crystal, case, functional, remark, result
clean (0001) surface of ruthenium, "tricarbonyl(trimethylenemethane)ruthenium adsorbed on a full inhibitor layer of HCOOH (bound by HCOOH → CHO2* + ½ H2; 7.6 per nm²), cell footprint 1.57 nm²", transition-state theory on r2SCAN+rVV10, not checked against measurements; with estimated vibrations, "Arrhenius activation energy for molecular desorption (250 °C) 0.50 eV; log10 A (s⁻¹), molecular desorption, 250 °C 17.6; log10 of the rate constant for non-dissociative desorption in s⁻¹ at 150 °C 11.6; log10 of the rate constant for non-dissociative desorption in s⁻¹ at 250 °C 12.8"
"process e⁻ + Co(CO)(NO)(OH2) → Co(CO)(OH2) + NO⁻ (dissociative attachment, gas phase)", -, B2GP-PLYP-D3(BJ)//ωB97X-D3(BJ), not checked against measurements; spin-contaminated; an electronic state is unsure, 0 K thermochemical threshold energy 1.66 eV
HCl adsorbed on bare monoclinic WO3(001), "coverage 0.92 per nm², intact", HSE06-D3//r2SCAN+rVV10, not checked against measurements, "energy of adsorption, negative when adsorption is favorable -0.56 eV"
"slab model of the monoclinic HfO2 (110) surface (P21/c, free-standing, 8 cation layers)", "double-sided H2O adsorption, 1 per side per 38 Å² cell", r2SCAN+rVV10, not checked against measurements; sensitive to the arrangement of H; the k-mesh can miss a band edge, E_vac − E_VBM averaged over both surfaces 6.81 eV; mean of the top- and bottom-surface EAs 2.23 eV; computed VBM–CBM gap (counting any surface states) 4.6 eV